Formula, Symmetry, Case, Theory, Mean absorption of a small sphere in water from 400 to 700 nm [μm² per μm³], Mean absorption of a small sphere in water from 700 to 1350 nm [μm² per μm³], Mean ε2 of the transitions between bands from 800 to 2500 nm
B1 Ir6 Mg2, "Fm-3m, no. 225", "wavelength: 633, thickness: 10", DFT (PBEsol), 16.3, 4.2, 57.8
Fe1 Mo4 Ta5, "R-3m, no. 166", "wavelength: 633, thickness: 10", DFT (r2SCAN), 12.1, 4.027, 49.1